- MgIrAuZn in No. 47: r²SCAN principal component of the electric field gradient at the magnesium site 1.50 ×10²¹ V/m², asymmetry parameter η of the Mg EFG tensor 0.13, Mg quadrupolar coupling magnitude 7.20 MHz, maximum magnesium nuclear quadrupole resonance (NQR) frequency 2.15 MHz, principal component of the electric field gradient at the zinc site 4.63 ×10²¹ V/m², asymmetry parameter η of the Zn EFG tensor 0.37
- K3La(AsO4)2 in P21: r²SCAN principal component of the electric field gradient at the lanthanum site -9.88 ×10²¹ V/m², asymmetry parameter η of the La EFG tensor 0.32, La quadrupolar coupling magnitude 49.2 MHz, maximum lanthanum nuclear quadrupole resonance (NQR) frequency 10.4 MHz
- NaCuGa₂Se₄ in No. 82: r²SCAN principal component of the electric field gradient at the sodium site 0.43 ×10²¹ V/m², asymmetry parameter η of the Na EFG tensor 0.00, Na quadrupolar coupling magnitude 1.09 MHz, maximum sodium nuclear quadrupole resonance (NQR) frequency 0.544 MHz, principal component of the electric field gradient at the copper site 3.05 ×10²¹ V/m², asymmetry parameter η of the Cu EFG tensor 0.00
- RbCrV2O7 in P2/c: r2SCAN+U principal component of the electric field gradient at the rubidium site 3.78 ×10²¹ V/m², asymmetry parameter η of the Rb EFG tensor 0.74, Rb quadrupolar coupling magnitude 12.2 MHz, maximum rubidium nuclear quadrupole resonance (NQR) frequency 6.63 MHz, principal component of the electric field gradient at the chromium site -2.86 ×10²¹ V/m², asymmetry parameter η of the Cr EFG tensor 0.94
- LaCu₄Ga₈ in No. 139: r²SCAN principal component of the electric field gradient at the lanthanum site 3.01 ×10²¹ V/m², asymmetry parameter η of the La EFG tensor 0.00, La quadrupolar coupling magnitude 15.0 MHz, maximum lanthanum nuclear quadrupole resonance (NQR) frequency 3.21 MHz, principal component of the electric field gradient at the copper site -1.79 ×10²¹ V/m², asymmetry parameter η of the Cu EFG tensor 0.57
- AgMgAlCl₆ in No. 163: r²SCAN principal component of the electric field gradient at the aluminum site 0.016 ×10²¹ V/m², asymmetry parameter η of the Al EFG tensor 0.00, Al quadrupolar coupling magnitude 0.058 MHz, maximum aluminum nuclear quadrupole resonance (NQR) frequency 0.017 MHz, principal component of the electric field gradient at the chlorine site -10.3 ×10²¹ V/m², asymmetry parameter η of the Cl EFG tensor 0.90
- TlCdMnCl₅ in No. 15: r2SCAN+U+rVV10 principal component of the electric field gradient at the thallium site 11.0 ×10²¹ V/m², asymmetry parameter η of the Tl EFG tensor 0.21, principal component of the electric field gradient at the cadmium site -7.78 ×10²¹ V/m², asymmetry parameter η of the Cd EFG tensor 0.20, principal component of the electric field gradient at the manganese site -1.89 ×10²¹ V/m², asymmetry parameter η of the Mn EFG tensor 0.85
- Sr₂FeNbO₆ in No. 14: r2SCAN+U principal component of the electric field gradient at the niobium site 0.72 ×10²¹ V/m², asymmetry parameter η of the Nb EFG tensor 0.50, Nb quadrupolar coupling magnitude 5.60 MHz, maximum niobium nuclear quadrupole resonance (NQR) frequency 0.915 MHz